Computed values

B19 AuCd (Pmma) / DFT-HSE06 (remark: not checked against measurements) / S_F, summed over both spins 32.4 Å⁻² / average carrier speed at the Fermi level 16.9 ×10⁵ m/s / Fermi-level DOS per atom 0.229 states/(eV atom)
Pca21-phase Hf0.5Zr0.5O2 doped with 12.5% Al and 6.25% Ce (cation-site basis) and containing 3.12% compensating O vacancies (O-site basis), stress-free, one quasi-random Hf13Zr13Al4Ce2O62 cell, single domain, axis 1 the long one and 3 along the polarization as counted from fluorite / r2SCAN+rVV10 (remark: not checked against measurements) / elastic stiffness C44 68 GPa / elastic stiffness C55 56 GPa / elastic stiffness C66 87 GPa
tetragonal GeO2, As_Ge center, in its lowest form at each charge / DFT-HSE06 (remark: not checked against measurements) / variation in defect formation energy with Fermi level at the top of the valence band, charge state -1, isotropic volume change of -1.5% 257 meV / variation in defect formation energy with Fermi level at the top of the valence band, charge state -1, isotropic volume change of +1.5% -247 meV / formation enthalpy change of the defect in charge state -1 with -2% equibiaxial strain in the (001) plane, Fermi energy at the valence-band edge 398 meV / formation enthalpy change of the defect in charge state -1 with +2% equibiaxial strain in the (001) plane, Fermi energy at the valence-band edge -304 meV / ΔE_f (q = -1, E_F = E_VBM) at -1% strain under uniaxial stress along [100] 53 meV / ΔE_f (q = -1, E_F = E_VBM) at +1% strain under uniaxial stress along [100] -44 meV
non-crystalline Al2O3 layer over a non-crystalline InGaZnO4 underlayer, Al atom (bonded to 3 O at 1.74 to 1.80 Å and 1 N at 1.78 Å; bonded to the added N; 0.5 Å into the amorphous Al2O3 from the interface) at an O vacancy with added N (charge -1; 0.1 Å into the amorphous InGaZnO4 from the interface) in a stack / r2SCAN ΔSCF on HSE06 geometries (remark: atoms' shifts narrowly missed their lab check; one small model of the interface; includes a wider rearrangement of the stack; the frozen core made Al's shifts 12% off in test molecules) / Al 2p binding energy shift relative to the average inside the defect-free amorphous Al2O3 -0.93 eV
clean Pt(111) surface, tetrakis(dimethylamido)molybdenum adsorbed, 1.07 nm² cell / transition-state theory on r2SCAN+rVV10 (remark: its electronic state is in doubt) / Arrhenius activation energy of molecular desorption at 250 °C 4.20 eV / log10 A (s⁻¹), molecular desorption, 250 °C 23.1 / common logarithm of k_des in s⁻¹ for the molecularly adsorbed species leaving intact at 150 °C -27.0 / common logarithm of k_des in s⁻¹ for the molecularly adsorbed species leaving intact at 250 °C -17.4 / common logarithm of k_des in s⁻¹ for the molecularly adsorbed species leaving intact at 350 °C -10.9 / common logarithm of k_des in s⁻¹ for the molecularly adsorbed species leaving intact at 450 °C -6.2
Si monovacancy near the SiO2/Si(001) interface (model 3), 8.8 Å into the Si from interface 2, at a site bonded to 4 Si / DFT-HSE06 (remark: one site in one model; the defect moves or rebonds away from this site) / M_tot (spin) for charge state -1 1 μ_B / minimum Si–Si distance across the vacancy (q = -1) 2.42 angstrom / largest atomic Hirshfeld spin population, on Si, charge state -1 0.45 μ_B
hydroxylated (0001) surface of α-Al2O3 with a bridging OH density of 15.3 nm⁻², C atom (in C8H11O2Si; bonded to 3 H and O; one of 2 alike) of the adsorbed product of the step O-H* + SiPh(OMe)3 → O-SiPh(OMe)2* + MeOH, coverage 0.73 per nm² / HSE06 ΔSCF on r2SCAN+rVV10 geometries (remark: its lab check passed, but had no case like this; the product may have lower forms) / binding energy E_b of the carbon 1s level with respect to the vacuum level of the surface without adsorbates (calibrated to one measured line) 291.23 eV
the 180° domain wall on (100) in polar orthorhombic (Pca21) Hf0.5Zr0.5O2, with the tetragonal pattern kept and the polar layers in register, cations ordered in planes that alternate along a / LDA on r2SCAN+rVV10 geometries (remark: not checked against measurements) / E_DW 239.6 mJ/m² / E_m of the whole wall for one step, with O retained in its cation tetrahedron 106.9 mJ/m²
amorphous In-Ga-Zn-O (In:Ga:Zn = 2:2:1), Ga atom (neighbours O at 1.84, 1.88, 1.93, 2.01 and 2.11 Å; nearest metal Zn at 3.02 Å), defect-free, quenched sample 5 / DFT-r2SCAN (remark: not checked against measurements; a learned potential made the glass) / Ga 1s BE shift (initial state only) vs. mean Ga BE of the defect-free film -0.36 eV
wurtzite AlN with Gd on 8.33% of the cation sites, (0001) film at -3% biaxial strain, one quasi-random Al44Gd4N48 cell, uniform polarization reversal through the layered hexagonal structure / r2SCAN+rVV10 (remark: not checked against measurements) / ferroelectric switching barrier 644.8 meV per formula unit / total energy change on polarization reversal with the dopant configuration frozen 0.8 meV per formula unit
pristine GaAs (110) facet, O atom (bonded to H and C, and to Ga of the surface) of intact adsorbed EtOH, coverage 0.74 per nm² / r2SCAN on r2SCAN+rVV10 geometries / Q_Bader of O (ground state) -1.21 e / q_Bader(O) with the core hole (hole charge included) -0.77 e / core-hole-induced increase in the adsorbate's Bader electron count (overestimates CT) 0.27
cubic PtAl2(111) surface (Fm-3m), outer planes as cut: Pt/Al/Al/Pt at depths of 0.0/0.9/2.6/3.4 Å / optB88-vdW//rev-vdW-DF2 (remark: not checked against measurements) / work function φ 4.75 eV